wurtzite InP in P6_3mc, hexagonal, electron transport by PBEsol on HSE06 bands with spin–orbit coupling => drift mobility along the a axis at 300 K 4200 cm² V⁻¹ s⁻¹, drift mobility along the c axis at 300 K 4500 cm² V⁻¹ s⁻¹
α-BeO, valence-band holes by PBEsol on HSE06 bands with spin–orbit coupling (remark: Along at least one direction, the mobility isn't converged; The power factor isn't converged with the carriers' mesh of wavevectors) => carrier drift mobility (300 K) 90 cm² V⁻¹ s⁻¹, weighted mobility μw at 300 K 270 cm² V⁻¹ s⁻¹, diffusion coefficient D at 300 K 2.3 cm²/s, carrier momentum relaxation time τm at T = 300 K 90 fs, conductivity effective mass m*c at T = 300 K 1.8 m_e, DOS effective mass including valley degeneracy at 300 K 2.1 m_e
ordered Mg0.75Cd0.25Te in P-43m, cubic, valence-band holes by PBEsol on HSE06 bands with spin–orbit coupling => carrier drift mobility (300 K) 41 cm² V⁻¹ s⁻¹, weighted mobility μw at 300 K 58 cm² V⁻¹ s⁻¹, diffusion coefficient D at 300 K 1.1 cm²/s, carrier momentum relaxation time τm at T = 300 K 19 fs, acoustic phonon contribution to resistivity (to the nearest 5%) 15, conductivity effective mass m*c at T = 300 K 0.83 m_e
rhombohedral AlF3, electron transport by PBEsol on HSE06 bands => drift mobility along the a axis at 300 K 65 cm² V⁻¹ s⁻¹, drift mobility along the c axis at 300 K 65 cm² V⁻¹ s⁻¹